DFT results

crystal & space group & theory & computed largest energy gap near the Fermi level [eV] & computed energy gap between occupied and unoccupied states [eV] \\
\hline
Zn$_{7}$S$_{4}$Se$_{3}$ & Cm, #8 & DD-r2SCANH & 3.079 & 3.079 \\